DFT results

crystal, symmetry, case, method, remark, result
tetragonal LaOF, P4/nmm, F vacancy, r2SCAN with HSE06 band edges, further charges may be stable, E(+1/0) - E_VBM 4.20 eV; E_CBM - E(+1/0) 2.16 eV; E(0/-1) - E_VBM 5.33 eV; E_CBM - E(0/-1) 1.03 eV
orthorhombic chromium antimony triselenide, Pnma, "(101) surface, outermost layer Sb, subsurface a half-occupied layer of Se and Se, from the bulk band edges", r2SCAN+rVV10, -, E_vac − E_VBM 4.24 eV
HfZrO4, Pc, "F on O's site, an ordered alloy", PBE0, -, E(+1/0) - E_VBM 5.66 eV; E(0/-1) - E_VBM 5.72 eV
baddeleyite-type hafnium dioxide, -, S incorporated on the O sublattice next to Sr incorporated on the Hf sublattice (SO–SrHf), hybrid DFT (HSE06), shallow levels aren't counted, lowest stable charge state -2 e